First-principles data

| formula | case | theory | remark | BE(Ru 3d5/2) relative to the Fermi edge with single-line experimental calibration [eV] | Ru 3d5/2 binding energy shift relative to the substrate peak [eV] |
|---|---|---|---|---|---|
| Ru(0001)-p(2×2)-O (θ = 1/4, hcp sites) | surface Ru atom (bonded to H and 9 Ru, and to Si of the adsorbate; 1.2 Å below the adsorbate-free surface's top heavy atom) beside intact adsorbed SiH3(NiPr2), coverage 0.99 per nm² | PBEsol ΔSCF on r2SCAN+rVV10 geometries | its lab check passed, but had no case like this; at best metastable, as a reacted form is lower | 279.63 | -0.36 |